* triclinic H2 N1 O3 Rb3 Si1 (P-1): HSE06 theoretical least direct gap 4.93 eV